DFT results

Task: estimate the r2SCAN meta-GGA result for Br diffusing interstitially in Al (space group Fm$\bar{3}$m) (at the highest saddle for diffusion in three dimensions, Br next to 8 Al, host Al displaced off the lattice sites).
Answer: vibrational energy ħω of Br in the fixed host (lower of two modes across the path) 18 meV and vibrational energy ħω of Br in the fixed host (higher of two modes across the path) 26 meV